Computed values

formula & symmetry & system & theory & remark & result \\
\hline
tantalum trialuminide (TaAl$_{3}$) & I4/mmm & D022 structure, uniaxial tension along [001] at a constant hydrostatic pressure of 4 GPa, all other stress components relaxed, stress and strain measured from the hydrostatic state & r²SCAN & past the first instability in r2SCAN & bond distance r_Ta–Al (bond with the largest elongation, ε$_{tensile}$ = 32.5%) 3.349 Å \\
niobium trialuminide (NbAl$_{3}$) & I4/mmm & D0₂₂, ideal tension in [111], relaxed transverse and shear stresses & RPBE & past the first instability in r2SCAN & tensile stress (true) at 30% extension 19.3 GPa \\
a-InGaZnO (In:Ga:Zn = 1:3:2) & - & O atom (bonded to 1 In and 2 Zn; to 1 In, 1 Ga and 1 Zn without the defect; 2.55 Å from the defect) at an O vacancy (charge +2; the missing O was bonded to 1 In, 1 Ga and 2 Zn; nearest metals Ga at 2.0 Å, Zn at 2.1 Å, Zn at 2.5 Å, In at 2.7 Å and Ga at 3.5 Å) & r²SCAN & such values missed their lab check; a learned potential made the glass; includes a lasting rearrangement of the glass; the sign means little, as η is near 1 & nuclear quadrupole coupling constant C_Q of ¹⁷O 0.96 MHz; electric field gradient asymmetry parameter 0.99 \\
hydrogenated silicon-rich silicon nitride (SRN, a-SiN:H, H atomic fraction 13%) represented by Si$_{52}$N$_{56}$H$_{16}$ & - & reaction Si-N + HCl → Si-Cl + H-N of one molecule with one Si-N bond, at one 1.76 Å bond picked for a low product, with the attacked Si bonded to 1 H, 2 N and 1 Si, and the leaving N to 3 Si at angles of 119° and 125° to the bond & r²SCAN on r²SCAN+rVV10 geometries & barely checked against measurements; the glass is a bond-switching model; probably about 0.2 eV too low, to judge by coupled cluster on molecules; the highest of 2 saddles; leaves out any barrier to the bond's final parting; a higher saddle may lie on the way & ΔE‡ (relative to the separated gas molecule and glass) 0.88 eV; energy barrier relative to the most stable pre-reaction complex at the bond 0.95 eV \\
bare Cu(111) slab & - & surface Cu atom (bonded to 9 Cu, and to La of the adsorbate; level with the adsorbate-free surface's top heavy atom) beside intact adsorbed LaCp3, 1.14 nm⁻² coverage & r²SCAN+rVV10 & at best metastable, as a reacted form is lower & minimum bond distance r$_{min}$(Cu–Cu) 2.47 Å; longest Cu–Cu bond length 2.52 Å; r(Cu_surf–La_ads) 3.24 Å \\
Al2SbAs & P-4m2 & interstitial Ni, an ordered alloy & HSE06 & a lower state may be missing; this method missed its lab check on levels & PL band width W(300 K) for electron capture by the +1 state 0.27 eV \\
pristine ($\bar{1}$11) facet of monoclinic-phase ZrO$_{2}$ & - & ordered monolayer of the carboxylic acid C13H23F3O2 (R-COOH → RCOO* + H*, R = 12,12,12-trifluorododecyl, H* on a surface anion), packing density 2.25 molecules/nm², 1 per supercell & r²SCAN+rVV10 on rev-vdW-DF2 geometries & not checked against measurements & energy change per molecule on reaction of the gas with the uncoated surface (negative if energy is released) -3.53 eV \\
a-InGaZnO (In:Ga:Zn = 2:1:3) & - & nearest metal to an H on metal at an O vacancy holding one H (charge +1) & HSE06 ΔSCF on r²SCAN geometries & not checked against measurements; a learned potential made the glass & 1σ scatter in ΔE$_{B}$(Ga 2p) over 4 sites where the atom is Ga 0.13 eV \\
wurtzite aluminum nitride & - & C–Sc defect pair (C$_\text{N}$–Sc$_\text{Al}$), charge 0, spin 1/2, about C3v symmetry, nucleus: Sc with 3 N at 2.04 to 2.05 Å and 1 C at 2.12 Å, part of the defect, 2.12 Å from the atom with the most spin & DD-PBE0 on HSE06 geometries & transition-metal guests' couplings missed their lab check & scandium-45 isotropic hyperfine constant 298 MHz; anisotropic hyperfine constant b of ⁴⁵Sc (A∥ = a + 2b) 32.3 MHz \\
SnF4(001) & - & reaction SnI2* + F* + HI(g) → SnI3* + HF(g) at a top Sn atom (originally bonded to 6 F), 1.65 nm² cell & ωB97M-V//r²SCAN+rVV10 & not checked against measurements; a state may be metastable & ligand uptake energy (negative = exothermic) 0.11 eV \\
dissociation of adsorbed cyclo[CH(SiI)CHCHCHCH] into adsorbed cyclo[CH(Si)CHCHCHCH] and adsorbed I on the Mo/Si-terminated tetragonal MoSi$_{2}$(110) slab & - & - & optB88-vdW//rev-vdW-DF2 & the same calculation in rev-vdW-DF2 missed its lab check; no saddle, as the path falls straight to the products & proposed-path barrier height above the adsorbed initial state 0.21 eV \\
amorphous In-Ga-Zn oxide (In:Ga:Zn = 2:3:1) & - & In atom (bonded to 6 O; 2.33 Å from the defect) at an O vacancy with one H 5.5 Å away (charge +1; as H on metal; the missing O was bonded to 1 In and 2 Ga; the metals nearest to the vacant site are Ga at 1.8 Å, Ga at 2.1 Å, In at 2.3 Å, Ga at 2.8 Å and Ga at 3.3 Å) & HSE06 on r²SCAN geometries & such values missed their lab check, which had only other elements; a learned potential made the glass; the sign means little, as η is near 1 & ¹¹⁵In C_Q -268 MHz \\
wurtzite gallium(III) nitride & - & Li–Zn defect pair (Li$_\text{Ga}$–Zn$_\text{Ga}$), μ$_{tot}$(q = +1) = 2 μB, μ$_{tot}$(q = 0) = 1 μB & DD-r²SCAN + one-dimensional multiphonon theory with HSE06 coupling & the carrier changes its orbital on the way; from an extrapolated curve; such values missed their lab check badly, and real capture can be far faster & direct MPE hole capture cross section at 300 K (initial charge 0) 9.6e-16 cm² \\
gallium zinc oxide (amorphous, 1 Ga per 1 Zn) & - & O atom (bonded to 2 Ga and 1 Zn; 2.95 Å from the defect) at an O vacancy holding two H (charge 0; as two H on metals; the missing O was bonded to 1 Ga and 2 Zn; nearest metals Ga at 1.8 Å, Zn at 2.0 Å, Zn at 2.1 Å, Zn at 2.8 Å and Zn at 3.7 Å) & r²SCAN & such values missed their lab check; a learned potential made the glass; the sign means little, as η is near 1 & nuclear quadrupole coupling constant C_Q of ¹⁷O 5.19 MHz; electric field gradient asymmetry parameter 0.91 \\
non-crystalline InGaZnO$_{4}$ & - & O atom (neighbours Zn at 1.94 Å (which has 3 O), Ga at 1.97 Å (5 O), Zn at 2.10 Å (5 O), In at 2.20 Å (6 O); 3.04 Å from the defect) at an O vacancy with one H 3.5 Å away (charge 0; as H on metal; the missing O was bonded to 1 In, 1 Ga and 2 Zn; the metals nearest to the vacant site are Zn at 1.6 Å, Ga at 2.1 Å, Zn at 2.2 Å, Zn at 2.2 Å and Zn at 3.6 Å) & HSE06 on r²SCAN geometries & a learned potential made the glass; this form is never the stable one in HSE06 & site-projected s spin magnetisation (PAW sphere) 0.002 electrons; p spin population ρ$_{p}$ inside the atom's PAW sphere 0.029 electrons \\
α-cristobalite SiO$_{2}$(101) terminated by 4.9 non-geminal single silanol groups per nm² & - & reaction O-Mn(C5H5)* + H2S → O-Mn(SH)* + CpH (co-reactant's ligand exchange; following O-H* + MnCp2 → O-Mn(C5H5)* + CpH; the grafted Mn is bonded to one O and one OH of the surface), 1.63 nm² slab cell & RPBE//r²SCAN+rVV10 & not checked against measurements; the reference surface isn't in its lowest form; the reference surface relaxed to a lower form & adsorption energy before reaction, E(adsorbed) − E(separated) 0.06 eV; E(separated products) − E(separated reactants) -0.34 eV; ΔE$_{rxn}$ from the separated reactants to the adsorbed products, prior to desorption -0.52 eV; desorption energy of the gas-phase product 0.19 eV \\
indium zinc oxide (amorphous, 5 In per 1 Zn) & - & In atom (bonded to 6 O; 2.62 Å from the defect) at an O vacancy holding two H (charge +2; as one H on metal and a hydroxyl; the missing O was bonded to 3 In; nearest metals In at 2.0 Å, In at 2.1 Å, In at 2.3 Å, Zn at 3.4 Å and In at 3.6 Å) & LAK on r²SCAN geometries & such values missed their lab check, which had only other elements; a learned potential made the glass & ¹¹⁵In C_Q -255 MHz \\
F-covered Ge(001)-2×1 & - & reaction H2(g) + F* → H* + HF(g) (exchange with a surface group; the two bonds swap partners) at a surface Ge atom, 2.56 nm² cell & RPBE//r²SCAN+rVV10 & not checked against measurements & E$_{a}$ (relative to the adsorbed state) 1.51 eV; transition-state energy relative to the separated reactants 1.62 eV; barrier for the back reaction of the adsorbed products 1.67 eV; overall kinetic barrier for reaction and desorption (largest cumulative climb between any state and a later one) 1.62 eV \\
a-InGaZnO (In:Ga:Zn = 10:1:1) & - & O atom (bonded to 4 In; 3.35 Å from the defect) at an O vacancy (charge +2; the missing O was bonded to 4 In; nearest metals In at 2.1 Å, In at 2.2 Å, In at 2.5 Å, In at 2.7 Å and In at 3.0 Å) & r²SCAN & not checked against measurements; a learned potential made the glass; includes a lasting rearrangement of the glass; without the cell's charged background, about 0.2 eV higher per unit of positive charge; with the core hole its sign may differ & O 1s XPS binding energy shift (initial-state approximation) referenced to the mean of all O sites in the defect-free film 0.82 eV; initial-state oxygen 1s core-electron binding energy minus that of the same atom without the defect 0.32 eV \\
gas-phase ligand exchange In(CH3)3 + Si(CH3)3(N(CH3)2) → In(N(CH3)2)(CH3)2 + Si(CH3)4 & - & - & ωB97X-D3(BJ) & - & ΔS‡ (298 K, 1 bar, singlet path, vs. separated reactants) -247.5 J/(mol K); ZPE correction to the singlet barrier height measured from the isolated reactants 15.1 kJ/mol \\
platinum dialuminide (PtAl$_{2}$) & Fm$\bar{3}$m & fluorite structure, [111] tension at a constant hydrostatic pressure of 4 GPa, other stress components relaxed, stress and strain relative to the hydrostatic state & r²SCAN & - & lowest phonon frequency at 12.5% tensile strain (small-supercell wavevectors, translational modes excluded, negative if imaginary) 0.26 THz \\
gallium dangling bond bonded to three N with Zn substituted for the gallium atom, near the interface of SiO$_{2}$ on the polar faces of Al$_{0.25}$Ga$_{0.75}$N & - & 0.6 Å deep in Al$_{0.25}$Ga$_{0.75}$N, measured from interface 1, its cation face (0001) adjoining SiO$_{2}$ & HISS & one site in one model; shallow levels aren't counted & charge state stable throughout the band gap of Al$_{0.25}$Ga$_{0.75}$N 0.00 e \\
diamond(100)-(2×1) with H on both atoms of every dimer, one each & - & etch step (*C)2(*CH)CH + Br(g) → (*C)2(*CH)C• + HBr(g) (Br• taking H), lateral cell area of 1.01 nm² & HSE06-D3(BJ)//r²SCAN+rVV10 with a ωB97M-V cluster correction & not checked against measurements; the gas has taken charge in one state, which semilocal DFT tends to put too low; without the halogen atom's spin-orbit coupling & E$_{ads}$ of the reactant prior to reaction (more negative = stronger binding) -0.43 eV \\
hexagonal wurtzite Ga$_{0.67}$Sc$_{0.33}$N(0001) slab between the V-terminated (111) surfaces of two VN electrodes shorted together & - & thickness 8 cation planes, zigzag-ordered alloy, rock-salt VN electrode strained to the film, single domain, plane 1 adjacent to the interface the polarization points away from & r²SCAN+rVV10 & not checked against measurements; an interface reacted & average cation Bader charge in cation layer 1 1.09 e; average cation Bader charge in cation layer 2 1.67 e; average cation Bader charge in cation layer 3 1.70 e; average cation Bader charge in cation layer 4 1.70 e; average cation Bader charge in cation layer 5 1.70 e; average cation Bader charge in cation layer 6 1.69 e \\
orthorhombic Hf0.5Zr0.5O2 between TiN(111) electrodes & - & O atom (bonded to 3 Ti at 2.06 to 2.54 Å and 2 Hf at 2.17 to 2.27 Å; 2.6 Å from the defect's centre; 1.5 Å outside the electrode's outer plane that the polarization points away from) at interstitial H (1.8 Å into the orthorhombic Hf0.5Zr0.5O2 from the electrode's outer plane that the polarization points away from) in a stack & r²SCAN ΔSCF & atoms' shifts narrowly missed their lab check; one small model of the interface; the stack's own moments are left out; the oxide's binding energies are probably too high & O 1s core-electron binding energy (CEBE) from the Fermi level, with one-line calibration to experiment 531.19 eV \\
CH$_{3}$C(CH$_{3}$)NCHCH/NiAl(100) (Al-terminated) & - & - & rev-vdW-DF2 & this method missed its lab check & formation energy relative to CH$_{4}$(g), NH$_{3}$(g) and H$_{2}$(g) 3.27 eV \\
MoF$_{6}$* + Si(CH$_{3}$)$_{3}$* → MoF$_{5}$* + SiF(CH$_{3}$)$_{3}$* on Mo(110) & - & - & r²SCAN+rVV10//rev-vdW-DF2 & the same calculation in rev-vdW-DF2 missed its lab check; an adsorbed state has a lower form, perhaps behind a barrier; a lower minimum lies just before the saddle; only an estimate, as no saddle converged; further bonds break past the saddle & activation barrier from reactants adsorbed at infinite separation 0.16 eV \\
indium zinc oxide (amorphous, 1 In per 5 Zn) & - & O atom (neighbours Zn at 1.94 Å (which has 4 O), Zn at 2.04 Å (4 O), Zn at 2.05 Å (5 O), In at 2.06 Å (5 O)), melt-quench model no. 4, without defects, 1 eV smearing, energy calibration from the experimental ZnO peak position & r²SCAN with half a core hole & not checked against measurements; a learned potential made the glass & O K-edge absorption intensity at the top of peak 1 of 4 (as a cross section) 0.60 Mb; O K-edge absorption cross section at the 2nd of 4 peaks 1.11 Mb; σ$_{abs}$ at the 3rd of 4 O K-edge peaks 0.94 Mb; O K-edge XAS peak cross-section (peak 4 of 4) 0.87 Mb \\
decomposition of adsorbed Ru(PF$_{3}$)$_{4}$ to adsorbed Ru(PF$_{3}$)$_{3}$ and adsorbed PF$_{3}$ on Al/Ru-terminated RuAl(110) & - & - & RPBE//rev-vdW-DF2 & this method puts whole depositions too far uphill & reaction energy with each species adsorbed separately -1.20 eV \\
glassy GeSe & - & reaction Ge-Ge + HF → Ge-F + H-Ge of one molecule with one Ge-Ge bond, at one 2.59 Å bond selected for low transition-state energy, attacked Ge coordinated by 2 Se and 1 Ge, leaving Ge by 3 Se and 1 Ge, its other bonds at 107°, 116° and 122° to the breaking bond & r²SCAN+rVV10 & barely checked against measurements; a learned potential made the glass; probably about 0.2 eV too low, to judge by coupled cluster on molecules & ΔE‡ (relative to the separated gas molecule and glass) 0.55 eV; energy barrier relative to the most stable pre-reaction complex at the bond 0.69 eV \\
reaction Hf(CH3O)(MeCp)2* → Hf(MeCp)2* + CH3O* on Si-terminated HfSi(210) (axes b < c < a) & - & - & RPBE//rev-vdW-DF2 & - & forward barrier E$_{a}$,fwd, referenced to the adsorbed reactant 1.15 eV \\
Si diffusion along the coincidence interface of Rh(111) with Ta-terminated WC-type TaN(0001) & - & 16:13 surface unit cells, twist angle 13.9°, in-plane strain in TaN of 1.5% and 1.5% & RPBE & the same calculation in r2SCAN missed its lab check; an idealized interface; may depend on the cell's width; metastable, as the host can rebuild around the defect & energy of the Si–vacancy pair on the Rh lattice sites above the Si ground-state configuration there 1.03 eV \\